Relaxed structures from a DFT study of Cu on Zn's site at the perfect screw dislocation in ZnS (F-43m)

They can include metastable forms and reference structures, such as a clean host or a free molecule. Learned potentials proposed many of the starting structures, and made any amorphous part.

The defect in the dipole's cell (CuS288Zn287, charge -1), relaxed in r2SCAN:
576
Lattice="20.1315 -18.6379 1.9058 19.5898 18.6379 -1.9058 0 0 15.2456" pbc="T T T"
Zn 24.974 6.635 -0.652
Zn 13.947 9.709 -0.69
Zn 27.183 9.741 -0.748
S 24.979 8.968 -0.603
S 13.92 11.996 -0.61
S 22.777 5.848 -0.537
Zn 18.355 6.581 -0.529
S 18.359 8.909 -0.538
Zn 20.549 9.705 -0.511
S 20.549 12.036 -0.395
Zn 16.079 12.755 -0.433
Zn 22.737 12.831 -0.431
S 16.096 15.089 -0.184
S 22.698 15.162 -0.203
Zn 18.262 15.893 -0.129
S 1.879 -0.385 0.168
Zn 4.056 0.425 0.217
Zn 25.163 -2.67 0.273
S 34.984 -0.46 0.346
Zn 37.167 0.344 0.256
Zn 11.922 -2.741 0.399
S 8.47 -0.35 0.409
S 4.03 2.749 0.443
S 29.675 -3.44 0.546
Zn 32.723 3.44 0.642
Zn 6.221 3.54 0.617
S 6.225 5.865 0.663
Zn 29.675 -5.787 0.813
Zn 30.498 0.343 0.751
S 30.513 2.68 0.841
S 32.711 5.783 0.786
Zn 8.435 6.623 0.882
Zn 10.637 9.774 0.935
Zn 28.293 6.61 1.021
Zn 9.795 -5.763 1.127
S 10.656 2.683 1.064
S 12.851 5.786 1.119
S 28.29 8.948 1.13
Zn 10.636 0.358 1.156
S 26.085 5.864 1.239
S 15.049 8.892 1.232
S 7.593 -6.559 1.307
Zn 12.866 3.456 1.267
Zn 26.084 3.533 1.287
Zn 15.051 6.574 1.279
Zn 23.863 9.735 1.319
S 9.81 -3.431 1.361
S 17.285 2.682 1.444
S 19.471 5.814 1.383
Zn 21.664 6.612 1.371
S 21.668 8.944 1.387
Zn 17.236 9.683 1.364
Zn 31.811 -2.797 1.546
S 28.328 -0.36 1.493
S 23.891 2.749 1.462
Zn 19.477 3.485 1.491
S 17.239 12.006 1.462
S 23.862 12.068 1.452
Zn 19.417 12.798 1.522
Zn 5.29 -2.666 1.636
S 15.131 -0.458 1.569
S 21.742 -0.385 1.74
Zn 17.317 0.354 1.657
Zn 23.925 0.422 1.689
Zn 21.57 15.932 1.733
S 19.392 15.127 1.752
S 19.666 -3.511 2.059
Zn 15.259 -2.762 2.074
Zn 21.853 -2.704 2.079
S 5.169 -0.359 2.105
S 38.3 -0.42 2.128
Zn 0.759 0.386 2.097
S 26.287 -3.451 2.222
Zn 19.746 -15.16 2.322
S 17.519 -6.638 2.346
Zn 19.71 -5.838 2.286
S 13.086 -3.557 2.31
Zn 28.475 -2.642 2.312
Zn 33.834 0.301 2.308
Zn 7.338 0.452 2.317
S 17.555 -15.958 2.37
S 19.743 -12.826 2.428
Zn 21.939 -12.029 2.439
S 21.941 -9.696 2.422
Zn 17.525 -8.968 2.446
S 24.132 -6.57 2.356
Zn 15.325 -12.088 2.533
Zn 24.142 -8.902 2.489
Zn 26.344 -5.792 2.47
S 31.657 -0.51 2.513
S 33.829 2.654 2.515
S 7.336 2.768 2.534
S 15.327 -9.753 2.578
Zn 13.107 -5.872 2.552
S 28.562 -9.69 2.675
S 30.789 -6.568 2.711
Zn 31.606 6.578 2.719
Zn 29.402 3.476 2.793
S 9.543 5.82 2.817
Zn 10.903 -8.92 2.863
Zn 9.541 3.49 2.923
S 29.401 5.816 2.897
S 11.741 8.927 2.872
S 10.904 -6.584 2.986
Zn 11.748 6.606 2.993
Zn 13.944 9.716 3.12
Zn 27.184 9.741 3.063
S 13.934 12.007 3.148
Cu 32.969 -5.87 3.17
Zn 6.471 -5.787 3.245
S 11.808 -0.52 3.215
S 13.97 2.653 3.205
S 27.196 2.764 3.181
S 16.162 5.781 3.2
Zn 24.975 6.635 3.159
S 24.98 8.968 3.208
Zn 16.167 3.453 3.327
S 22.778 5.848 3.273
Zn 18.355 6.582 3.281
S 18.36 8.91 3.271
Zn 20.549 9.706 3.299
S 32.945 -3.588 3.417
Zn 8.591 -2.619 3.423
Zn 13.984 0.315 3.425
Zn 27.209 0.44 3.397
S 20.591 2.717 3.409
Zn 22.782 3.518 3.363
S 20.548 12.037 3.414
Zn 16.091 12.754 3.376
Zn 22.737 12.832 3.379
S 6.423 -3.449 3.493
Zn 35.076 -2.783 3.641
S 18.442 -0.418 3.593
S 25.031 -0.36 3.612
Zn 20.628 0.39 3.623
S 16.097 15.093 3.62
S 22.698 15.162 3.608
Zn 18.265 15.896 3.678
Zn 18.553 -2.736 3.942
S 16.373 -3.544 3.998
S 22.971 -3.476 4.014
S 1.88 -0.384 3.979
Zn 4.057 0.426 4.028
Zn 25.163 -2.67 4.079
Zn 37.168 0.347 4.065
S 20.863 -15.922 4.214
S 20.821 -6.603 4.205
Zn 16.41 -5.867 4.247
Zn 23.019 -5.806 4.24
Zn 11.923 -2.741 4.21
S 34.991 -0.454 4.159
S 8.47 -0.349 4.22
Zn 16.435 -15.196 4.298
Zn 23.051 -15.12 4.258
S 23.05 -12.79 4.347
Zn 18.631 -12.066 4.34
S 18.634 -9.732 4.349
Zn 20.831 -8.935 4.321
S 29.664 -3.428 4.349
S 4.032 2.75 4.255
S 16.434 -12.858 4.422
S 25.252 -9.668 4.411
S 14.219 -6.652 4.446
S 27.456 -6.555 4.406
Zn 6.222 3.542 4.427
Zn 25.25 -11.998 4.46
Zn 14.218 -8.98 4.497
Zn 27.464 -8.886 4.548
Zn 29.696 -5.771 4.546
Zn 30.512 0.345 4.548
Zn 32.725 3.443 4.452
S 6.226 5.868 4.475
S 32.712 5.785 4.598
S 12.01 -9.721 4.738
S 30.516 2.682 4.656
Zn 8.437 6.623 4.691
Zn 10.642 9.735 4.743
Zn 28.293 6.61 4.832
Zn 9.795 -5.763 4.938
S 10.656 2.684 4.875
S 12.851 5.787 4.928
S 28.29 8.948 4.941
Zn 10.636 0.359 4.967
S 15.056 8.886 5.041
S 7.593 -6.559 5.118
Zn 12.866 3.456 5.077
Zn 26.084 3.533 5.098
S 26.085 5.864 5.05
Zn 15.054 6.565 5.089
Zn 23.864 9.735 5.13
S 9.81 -3.43 5.173
S 19.471 5.814 5.194
Zn 21.665 6.612 5.181
S 21.669 8.944 5.197
Zn 17.244 9.678 5.175
Zn 31.825 -2.747 5.275
S 28.335 -0.347 5.308
S 17.285 2.682 5.255
S 23.892 2.749 5.273
Zn 19.477 3.484 5.302
S 17.249 12.005 5.275
S 23.862 12.069 5.263
Zn 19.429 12.8 5.334
Zn 5.29 -2.665 5.447
S 15.131 -0.458 5.38
Zn 17.317 0.354 5.468
Zn 23.925 0.423 5.5
Zn 21.572 15.934 5.544
S 21.742 -0.384 5.551
S 19.393 15.129 5.562
S 19.666 -3.511 5.87
Zn 15.259 -2.762 5.885
Zn 21.853 -2.704 5.89
S 5.169 -0.358 5.917
S 38.303 -0.418 5.939
Zn 0.761 0.388 5.907
S 26.285 -3.447 6.036
Zn 19.748 -15.158 6.132
Zn 19.711 -5.838 6.097
S 13.087 -3.557 6.122
Zn 28.465 -2.627 6.106
Zn 33.84 0.306 6.106
Zn 7.338 0.452 6.129
S 17.558 -15.954 6.181
S 19.745 -12.824 6.239
S 21.942 -9.695 6.234
S 17.519 -6.637 6.157
S 24.133 -6.568 6.168
Zn 15.326 -12.086 6.344
Zn 21.94 -12.027 6.25
Zn 17.525 -8.968 6.257
Zn 24.143 -8.9 6.299
Zn 26.343 -5.787 6.274
S 31.665 -0.516 6.322
S 33.83 2.655 6.327
S 7.336 2.769 6.345
S 15.327 -9.752 6.389
Zn 13.107 -5.872 6.363
S 28.563 -9.685 6.486
S 30.764 -6.577 6.534
Zn 31.606 6.579 6.53
Zn 29.402 3.478 6.603
S 9.542 5.821 6.629
Zn 10.903 -8.92 6.674
Zn 9.54 3.489 6.735
S 29.401 5.817 6.709
S 11.741 8.922 6.69
S 10.904 -6.584 6.797
Zn 11.75 6.593 6.805
Zn 32.99 -5.883 6.936
Zn 13.951 9.669 6.929
Zn 27.184 9.741 6.874
S 11.808 -0.52 7.027
S 13.97 2.653 7.016
S 27.196 2.767 6.994
S 16.163 5.779 7.012
Zn 24.975 6.635 6.97
S 24.98 8.969 7.019
S 13.947 11.991 6.987
Zn 6.471 -5.787 7.056
Zn 16.168 3.449 7.139
S 22.778 5.848 7.084
Zn 18.357 6.578 7.093
S 18.363 8.907 7.083
Zn 20.553 9.705 7.11
S 32.944 -3.559 7.218
Zn 8.591 -2.619 7.234
Zn 13.984 0.315 7.236
Zn 27.207 0.444 7.209
S 20.591 2.717 7.221
Zn 22.782 3.518 7.174
S 20.551 12.036 7.227
Zn 16.133 12.766 7.183
Zn 22.74 12.832 7.191
S 6.423 -3.449 7.304
Zn 35.113 -2.774 7.446
S 18.442 -0.418 7.404
S 25.031 -0.357 7.424
Zn 20.628 0.39 7.434
S 16.099 15.094 7.435
S 22.698 15.162 7.419
Zn 18.274 15.898 7.491
S 16.373 -3.544 7.809
S 22.97 -3.475 7.826
Zn 18.553 -2.735 7.754
S 1.881 -0.384 7.79
Zn 4.058 0.426 7.84
Zn 25.16 -2.666 7.893
Zn 37.171 0.346 7.873
S 20.864 -15.92 8.025
S 20.821 -6.603 8.016
Zn 11.922 -2.741 8.021
S 34.989 -0.46 7.965
S 8.47 -0.349 8.032
Zn 16.437 -15.195 8.108
Zn 23.053 -15.119 8.07
Zn 20.831 -8.934 8.132
Zn 16.41 -5.867 8.059
Zn 23.018 -5.805 8.052
S 4.032 2.751 8.066
S 16.435 -12.857 8.233
S 23.051 -12.789 8.159
Zn 18.632 -12.065 8.152
S 18.635 -9.731 8.16
S 25.253 -9.667 8.222
S 27.453 -6.556 8.218
S 29.667 -3.429 8.168
Zn 6.222 3.541 8.239
Zn 25.25 -11.998 8.272
Zn 14.218 -8.98 8.308
S 14.219 -6.651 8.258
Zn 32.724 3.443 8.262
S 6.226 5.868 8.287
Zn 27.463 -8.891 8.364
Zn 29.666 -5.765 8.389
Zn 30.507 0.346 8.359
S 32.711 5.784 8.409
S 12.01 -9.721 8.55
S 30.516 2.681 8.466
Zn 8.437 6.62 8.505
Zn 28.293 6.611 8.643
Zn 10.64 9.726 8.567
Zn 9.795 -5.763 8.749
S 10.656 2.683 8.687
S 12.851 5.786 8.741
Zn 10.636 0.358 8.779
S 28.29 8.948 8.753
S 7.593 -6.559 8.93
Zn 12.866 3.453 8.889
Zn 26.083 3.535 8.91
S 26.084 5.866 8.862
Zn 15.055 6.559 8.901
S 15.056 8.885 8.854
Zn 23.865 9.735 8.942
S 9.81 -3.43 8.984
S 19.472 5.813 9.006
Zn 21.665 6.611 8.993
S 21.67 8.943 9.009
Zn 17.25 9.673 8.987
Zn 31.791 -2.75 9.119
S 28.334 -0.35 9.119
S 17.285 2.68 9.066
S 23.891 2.75 9.085
Zn 19.477 3.483 9.114
S 17.247 12.001 9.088
S 23.863 12.068 9.075
Zn 19.432 12.798 9.147
S 15.13 -0.458 9.192
Zn 5.29 -2.665 9.259
Zn 17.317 0.353 9.28
Zn 23.924 0.424 9.312
S 21.741 -0.384 9.363
S 19.392 15.127 9.375
Zn 21.572 15.933 9.356
S 19.665 -3.51 9.682
Zn 15.259 -2.762 9.696
Zn 21.852 -2.703 9.702
S 5.168 -0.358 9.728
S 38.301 -0.419 9.75
Zn 0.761 0.387 9.719
S 26.285 -3.447 9.848
Zn 19.747 -15.159 9.944
Zn 19.71 -5.837 9.909
S 13.086 -3.557 9.933
Zn 28.462 -2.626 9.927
Zn 33.842 0.303 9.917
Zn 7.338 0.451 9.94
S 17.556 -15.957 9.992
S 21.942 -9.695 10.045
S 17.518 -6.637 9.968
S 24.133 -6.568 9.979
S 19.744 -12.825 10.05
Zn 21.94 -12.028 10.062
Zn 17.525 -8.968 10.068
Zn 24.143 -8.901 10.111
Zn 26.341 -5.786 10.092
S 31.665 -0.519 10.127
S 33.83 2.652 10.136
Zn 15.326 -12.087 10.155
S 15.327 -9.753 10.201
Zn 13.107 -5.872 10.175
S 7.335 2.768 10.157
S 28.563 -9.686 10.3
Zn 31.606 6.579 10.342
S 30.762 -6.58 10.35
Zn 29.4 3.477 10.415
S 9.541 5.819 10.441
Zn 10.903 -8.92 10.486
Zn 9.54 3.488 10.547
S 29.4 5.817 10.52
S 11.74 8.919 10.505
S 10.904 -6.584 10.609
Zn 11.749 6.59 10.621
Zn 13.95 9.665 10.75
Zn 27.184 9.741 10.686
Zn 32.971 -5.875 10.786
S 11.808 -0.52 10.838
S 13.97 2.652 10.828
S 27.195 2.766 10.805
S 16.163 5.778 10.824
Zn 24.974 6.636 10.782
S 24.98 8.969 10.831
S 13.944 11.987 10.795
Zn 6.472 -5.787 10.868
S 22.777 5.849 10.897
Zn 18.357 6.577 10.905
S 18.362 8.906 10.896
Zn 20.553 9.704 10.923
S 32.943 -3.557 11.029
Zn 8.591 -2.62 11.046
Zn 13.984 0.314 11.048
Zn 27.206 0.443 11.023
S 20.591 2.717 11.033
Zn 16.167 3.449 10.95
Zn 22.781 3.518 10.987
S 20.551 12.035 11.039
Zn 16.131 12.764 11.003
Zn 22.74 12.831 11.003
S 6.423 -3.449 11.115
S 18.442 -0.418 11.216
S 25.03 -0.358 11.235
Zn 20.627 0.39 11.246
S 16.098 15.092 11.249
S 22.698 15.161 11.231
Zn 35.115 -2.771 11.267
Zn 18.272 15.896 11.306
S 16.372 -3.544 11.621
S 22.971 -3.475 11.637
Zn 18.553 -2.736 11.566
S 1.879 -0.385 11.602
Zn 25.162 -2.667 11.708
Zn 37.171 0.346 11.687
Zn 4.057 0.425 11.652
S 20.863 -15.921 11.837
S 20.82 -6.603 11.827
Zn 11.922 -2.742 11.833
S 34.987 -0.46 11.776
S 8.47 -0.35 11.843
Zn 16.436 -15.197 11.919
Zn 23.052 -15.12 11.881
Zn 20.831 -8.935 11.944
Zn 16.41 -5.867 11.87
Zn 23.017 -5.805 11.863
S 4.031 2.75 11.878
S 16.434 -12.859 12.045
S 23.051 -12.79 11.97
Zn 18.631 -12.066 11.963
S 18.634 -9.732 11.971
S 25.252 -9.668 12.034
S 27.454 -6.557 12.029
S 29.668 -3.432 11.982
Zn 25.25 -11.999 12.085
Zn 14.218 -8.98 12.12
S 14.219 -6.652 12.069
Zn 32.724 3.441 12.074
Zn 6.221 3.54 12.051
S 6.226 5.866 12.098
Zn 27.462 -8.892 12.181
Zn 29.667 -5.767 12.221
Zn 30.499 0.345 12.18
S 32.711 5.783 12.22
S 30.515 2.68 12.276
Zn 8.437 6.621 12.319
S 12.01 -9.721 12.361
Zn 10.641 9.731 12.388
S 10.656 2.682 12.498
Zn 28.292 6.61 12.455
Zn 9.795 -5.763 12.561
Zn 10.636 0.357 12.59
S 12.85 5.784 12.554
S 28.29 8.948 12.564
S 7.593 -6.558 12.742
Zn 12.866 3.453 12.702
Zn 26.082 3.534 12.722
S 26.084 5.865 12.674
Zn 15.054 6.561 12.713
S 15.054 8.882 12.666
S 9.81 -3.431 12.795
S 19.471 5.813 12.818
Zn 21.664 6.612 12.805
S 21.669 8.943 12.822
Zn 17.243 9.677 12.799
Zn 23.864 9.735 12.754
S 28.331 -0.359 12.93
S 17.285 2.682 12.879
S 23.89 2.749 12.896
Zn 19.477 3.484 12.926
S 17.246 12.001 12.902
S 23.862 12.068 12.887
Zn 31.787 -2.756 12.951
S 15.13 -0.458 13.004
Zn 19.425 12.797 12.959
Zn 5.29 -2.666 13.071
Zn 17.317 0.354 13.092
Zn 23.923 0.423 13.124
S 21.741 -0.384 13.174
S 19.392 15.126 13.188
Zn 21.57 15.932 13.168
S 19.665 -3.511 13.493
Zn 15.259 -2.762 13.508
Zn 21.852 -2.704 13.514
S 5.168 -0.359 13.54
Zn 0.759 0.386 13.531
S 38.299 -0.42 13.563
Zn 19.71 -5.838 13.72
S 13.086 -3.557 13.744
S 26.288 -3.449 13.659
Zn 33.84 0.302 13.735
S 17.555 -15.958 13.804
Zn 19.746 -15.16 13.756
S 17.518 -6.638 13.78
S 24.13 -6.569 13.789
Zn 28.473 -2.638 13.759
Zn 7.337 0.451 13.752
S 19.743 -12.826 13.862
Zn 21.939 -12.028 13.874
S 21.941 -9.696 13.856
Zn 17.525 -8.969 13.88
Zn 24.142 -8.902 13.924
Zn 26.339 -5.788 13.906
S 31.663 -0.519 13.94
S 33.829 2.651 13.948
Zn 15.325 -12.088 13.967
S 15.327 -9.754 14.012
Zn 13.107 -5.873 13.986
S 7.335 2.767 13.968
S 28.563 -9.687 14.112
S 30.766 -6.579 14.163
Zn 29.4 3.477 14.226
Zn 31.606 6.578 14.153
Zn 10.903 -8.92 14.297
S 9.542 5.818 14.252
S 29.4 5.816 14.331
S 11.741 8.92 14.316
S 10.904 -6.584 14.42
Zn 9.54 3.488 14.359
Zn 11.747 6.599 14.432
Zn 32.988 -5.894 14.635
S 11.808 -0.52 14.65
S 13.97 2.653 14.64
S 27.195 2.764 14.615
S 16.161 5.781 14.637
Zn 6.471 -5.787 14.68
S 32.944 -3.565 14.839
Zn 27.206 0.441 14.833
S 20.591 2.717 14.844
Zn 16.166 3.452 14.762
Zn 22.782 3.518 14.798
S 6.423 -3.449 14.927
Zn 8.591 -2.619 14.857
Zn 13.984 0.314 14.86
S 18.442 -0.418 15.028
S 25.029 -0.361 15.046
Zn 35.109 -2.776 15.088
Zn 20.628 0.39 15.058
S 16.372 -3.544 15.432
S 22.97 -3.476 15.448
Zn 18.553 -2.736 15.377
S 20.861 -15.922 15.648
S 20.821 -6.604 15.639
Zn 16.435 -15.197 15.732
Zn 23.051 -15.121 15.693
Zn 16.41 -5.867 15.682
Zn 23.018 -5.806 15.675
S 23.049 -12.791 15.782
Zn 18.631 -12.067 15.775
S 18.634 -9.732 15.783
S 25.25 -9.67 15.844
Zn 20.831 -8.935 15.755
S 27.448 -6.559 15.835
S 16.434 -12.859 15.856
Zn 25.249 -11.999 15.896
Zn 14.218 -8.98 15.931
S 14.219 -6.652 15.88
Zn 27.461 -8.891 15.994
S 12.01 -9.722 16.172
